Computed values

1. SnTaMoS6 [#156], under an applied pressure of 4.5 GPa: LDA volume 17.3 Å3/atom
2. chalcopyrite MgGeAs2: GLLB-SC directional harmonic mean hole mass ⟨1/mh*⟩⁻¹ 0.215 m_0
3. UIr2Ge2 [I4/mmm], +1% biaxial strain in the (001) plane: PBEsol (remark: not the ground state) a-axis lattice constant 4.104 Å, lattice constant c 10.25 Å, volumetric mass density 14.77 g/cm3, avg. NN distance rNN 2.577 Å, minimum first-shell distance around Ge 2.412 Å, maximum first-shell bond length around germanium 2.460 Å
4. TaCo4Al5 [P4/mmm], +0.5% biaxial strain in the (001) plane: vdW-DF2 volume 13.2 Å3/atom
5. AlGa2N3 [Cmc21], -3% uniaxial strain along [001]: PET-OMAD-S (machine-learned potential) E_strain 10.31 meV/atom, uniaxial stress σ (positive in tension) -9.709 GPa
6. ZnGaAlSe4 [#82], keeping the ZnGaAlS4 lattice: HSE06@PBE calculated direct band gap 3.073 eV
7. BaSrMnZn2As2O2 [#107]: BEEF-vdW (remark: doubtful: the average over energy may be far from the value at the Fermi level itself, and can even change the other way) DOS within ~0.2 eV of EF 0.232 states/eV per atom, electron spin polarization in an energy window around EF -61.56 %
8. ZrNiSi3 [P2/m]: PBEsol (remark: without LO-TO splitting) highest Γ-point phonon frequency 513 cm-1
9. BaSnBi2 [Cmcm], +2% biaxial strain in the (100) plane: r2SCAN maximum first-shell bond length around barium 4.454 Å, (100) out-of-plane strain -2.789 %
10. CSe2 [#164]: MACE-MPA-0 (machine-learned potential) (remark: doubtful: it includes the strain energy of another functional's geometry) ΔE relative to R-3c 724.9 meV/atom
11. Ta2Sn3Te10 [#164]: r2SCAN+rVV10 calculated bandgap energy 0.00 eV
12. HgMnSeTe [#156]: PBEsol+SOC net magnetization 1.24 μB per atom
13. HgIrF6 [#148]: PBEsol c13 25.77 GPa, c33 49.13 GPa, c44 14.73 GPa, maximum local spin moment 0.551 Bohr magnetons, polycrystalline Poisson's ratio ν (Hill average) 0.364, polycrystalline longitudinal sound velocity 2.288 km s⁻¹
14. LuGe [Cmcm]: HSE06 isotropic aggregate VS 2.467 km s⁻¹, elastic Debye temperature θD 293.4 K
15. CuNbS3 [#148]: r2SCAN0 calculated bandgap energy 1.62 eV
16. RbMg2Zn2As3 [#115]: AM05 E_f -0.43 eV atom⁻¹
17. ScCu3AlO6 [#160]: MACE-MPA-0 (machine-learned potential) c44 19.65 GPa, polycrystalline Poisson's ratio ν (Hill average) 0.420, polycrystalline longitudinal sound velocity 6.357 km s⁻¹, isotropic aggregate VS 2.357 km s⁻¹, elastic Debye temperature θD 355.1 K
18. MgSc2HfO [#123]: TPSS DOS within ~0.2 eV of EF 0.609 states/eV per atom
19. CH7N7O4 [#7]: r2SCAN+D3(BJ) (remark: doubtful) electron effective mass m* 6.61 m_0
20. Hf4NbC4 [#87], biaxially strained by -1% in the (001) plane: PBEsol volume 13.0 Å3/atom
21. Ti2Si2O7 [#12], ε_[010] = +2.25%, uniaxial: vdW-DF net magnetization 0.18 μB per atom
22. Mg4CdHgS6 [#1]: r2SCAN calculated direct band gap 2.582 eV
23. Ba2WAgO6 [C2/m]: PET-OMat-S (machine-learned potential) volume 15.4 Å3/atom
24. Ag4In3 [#139], under an applied pressure of 20 GPa: r2SCAN volume 16.9 Å3/atom